First-principles data

Ag4TeSe3S2 (space group Cm) was studied in PBEsol, where its density of states within about 0.4 eV of the Fermi level equals 0.383 states/eV per atom and its energy of mixing from Ag2Te2S and Ag2Se2S in the C2/m structure equals -5.813 meV/atom. Zn replacing Ga in GaNi2La2 (space group C2/c, #15) (1 in 6) was studied in r2SCAN, where its density of states within about 0.4 eV of the Fermi level equals 0.696 states/eV per atom. Ge replacing Si in Al3IrHf3Si2 (space group P31m, #157) (1 in 6) was studied in r2SCAN, where its density of states within about 0.4 eV of the Fermi level equals 0.536 states/eV per atom. Within HSE06, Hf replacing Sc in Al9Sc2Mg (space group P4/mmm, #123) (1 in 8) is found to have a density of states within about 0.4 eV of the Fermi level of 0.327 states/eV per atom. A neutral F interstitial in CuCaO2 (space group P4/mmm, #123) (32-atom cell) was studied in r2SCAN, where its density of states within about 0.4 eV of the Fermi level equals 0.208 states/eV per atom. Within HSE06, CuAgPS4 (space group I-4, #82) is found to have a density of states within about 0.4 eV of the Fermi level of 0.470 states/eV per atom. Within LDA, Cd replacing In (site 2 of 2) in In3Pt12Zr (space group P4/mmm, #123) (1 in 6) is found to have a density of states within about 0.4 eV of the Fermi level of 0.624 states/eV per atom. Within rSCAN, Hf substituting for Zr in ZrTiVN3 (space group P3m1) (1 in 4) (remark: doubtful: the cells may differ in a second way, such as a distortion that only some of them made, so their differences needn't come from the stated change) is found to have a density of states within about 0.4 eV of the Fermi level of 0.495 states/eV per atom.